{"compound": "CrCo4Ga3", "space_group": "P4/mmm", "method": "r²SCAN", "density of states within about 0.2 eV of the Fermi energy [states/eV per atom]": 0.400, "spin polarisation in the vicinity of the Fermi level [%]": 54.78, "largest local magnetic moment (spin contribution) [Bohr magnetons]": 1.794, "m_L (most magnetic element) [Bohr magnetons]": -0.004}
{"compound": "AlMg₄Pt₃", "space_group": "P4/mmm, tetragonal", "system": "on the lattice of Mg4Pt3In", "method": "GGA-PBEsol", "density of states within about 0.2 eV of the Fermi energy [states/eV per atom]": 0.326}
{"compound": "Heusler Co₂GaMn", "method": "GGA-PBEsol", "density of states within about 0.2 eV of the Fermi energy [states/eV per atom]": 0.560, "Fermi velocity averaged over the Fermi surface [10⁵ m/s]": 1.985, "spin polarisation in the vicinity of the Fermi level [%]": 75.07, "Hill shear modulus [GPa]": 96.04, "aggregate Young's modulus Y (VRH) [GPa]": 251.3, "largest local magnetic moment (spin contribution) [Bohr magnetons]": 2.658, "lab value": "ordered moment = 3 μB (L21, for Mn)"}
{"compound": "Cu₂GeO₆Sn", "space_group": "Pmm2, orthorhombic", "system": "-1.5% biaxial strain in the (001) plane", "method": "OFR2", "density of states within about 0.2 eV of the Fermi energy [states/eV per atom]": 0.472}
{"compound": "NbTaZr", "space_group": "P3m1, trigonal", "system": "-3.6% biaxial strain in the (0001) plane, other dimensions held", "method": "GGA-PBEsol", "density of states within about 0.2 eV of the Fermi energy [states/eV per atom]": 1.216, "Fermi velocity averaged over the Fermi surface [10⁵ m/s]": 3.320, "strain energy [meV per atom]": 56.85, "average in-plane stress (tensile positive) [GPa]": -14.12}
{"compound": "In₄Rh₃", "space_group": "R-3m, rhombohedral", "method": "r²SCAN", "density of states within about 0.2 eV of the Fermi energy [states/eV per atom]": 0.484}
{"compound": "Eu2AgAuAs2", "space_group": "P-6m2", "system": "+3% uniaxial strain along [1-100]", "method": "N12", "density of states within about 0.2 eV of the Fermi energy [states/eV per atom]": 0.541, "spin polarisation in the vicinity of the Fermi level [%]": 91.00, "largest local magnetic moment (spin contribution) [Bohr magnetons]": 6.662}
{"compound": "GeMn₄Si₃Sr₂", "space_group": "Amm2, orthorhombic", "system": "at 8 GPa", "method": "r²SCAN", "remark": "doubtful: the cells may be in different spin or electronic states, so their differences needn't come from the stated change", "density of states within about 0.2 eV of the Fermi energy [states/eV per atom]": 0.461, "spin polarisation in the vicinity of the Fermi level [%]": -34.15, "largest local magnetic moment (spin contribution) [Bohr magnetons]": 2.519}
{"compound": "Ag₂AlTi", "space_group": "Fm-3m, cubic", "method": "r²SCAN", "density of states within about 0.2 eV of the Fermi energy [states/eV per atom]": 0.506, "Fermi velocity averaged over the Fermi surface [10⁵ m/s]": 4.347, "Hill shear modulus [GPa]": 31.04, "aggregate Young's modulus Y (VRH) [GPa]": 86.08, "C11 [GPa]": 133.6, "C12 [GPa]": 123.2}
{"compound": "AsBi₂PSc₄", "space_group": "P2/m, monoclinic", "system": "-2% biaxial strain in the (010) plane", "method": "r²SCAN+rVV10", "density of states within about 0.2 eV of the Fermi energy [states/eV per atom]": 0.204}
{"compound": "BRh₃Ta", "space_group": "Pm-3m, cubic", "system": "on the lattice of HfRh3B", "method": "GGA-PBEsol", "density of states within about 0.2 eV of the Fermi energy [states/eV per atom]": 1.337, "Hill shear modulus [GPa]": 40.35, "aggregate Young's modulus Y (VRH) [GPa]": 114.8, "C11 [GPa]": 402.9, "C12 [GPa]": 167.8, "C44 [GPa]": 15.82}
{"compound": "L12 Pd₃Ti", "space_group": "Pm-3m, cubic", "system": "-3.6% uniaxial strain along [111], other dimensions held", "method": "HSE12s", "density of states within about 0.2 eV of the Fermi energy [states/eV per atom]": 0.234, "Fermi velocity averaged over the Fermi surface [10⁵ m/s]": 5.370}